Computed values

formula & symmetry & functional & mean atomic volume [Å3/atom] \\
\hline
Al$_{6}$CoPt & Cm, no. 8 & PBEsol & 15.0 \\